Formula & Space group & Method & Magnetization M [Bohr magnetons per atom] & expt. \\
\hline
rynersonite (Ta$_{2}$CaO$_{6}$) & - & r²SCAN & 0.00 & - \\
La4Ni2Ru & I-42d & r²SCAN & 0.00 & - \\
ThLa$_{2}$O$_{4}$Te & P4/mmm & r²SCAN & 0.00 & - \\
La2NiIr2 & Cmce & r²SCAN & 0.00 & - \\
Ni$_{3}$Fe$_{7}$ & C2/m & r²SCAN & 2.21 & Fe0.7Ni0.3 (alloy): saturation moment per atom 2.272 μB (2 K, mean moment, mainly bcc with minor fcc before annealing) \\
tetragonal TlSe & - & r²SCAN & 0.00 & - \\
GdN & Fm$\bar{3}$m & r2SCAN+rVV10 & 3.50 & saturation moment per atom 3.3 μB (0 K) \\
CuCa$_{2}$Ge$_{2}$ & C2/m & r2SCAN+rVV10 & 0.00 & - \\
Y$_{2}$LiSi$_{2}$ & P4/mbm & r²SCAN & 0.15 & - \\
Rh2NbGa & I4/mmm & r2SCAN+rVV10 & 0.00 & - \\
CrTlF$_{4}$ & C2/c & r2SCAN+U & 0.00 & - \\
B1 ScSe & - & r²SCAN & 0.00 & - \\
Hg$_{3}$Gd & P6$_{3}$/mmc & r²SCAN & 0.00 & - \\
Ba$_{4}$GeP$_{4}$ & P$\bar{4}$3n & r2SCAN+rVV10 & 0.00 & - \\
Bi$_{2}$Mg$_{6}$PN & Fm$\bar{3}$m & r²SCAN & 0.00 & - \\
Sn$_{2}$CaBa$_{3}$O$_{6}$ & P$\bar{3}$m1 & r²SCAN & 0.00 & - \\